Calculated properties

According to DFT-PBEsol, Sr2Mg2HfScPd4 in C222 has a volume of 22 Å³/atom.
At the HSE06+D3(BJ) level, bromine in P2_1/c shows a calculated band gap of 2.8 eV.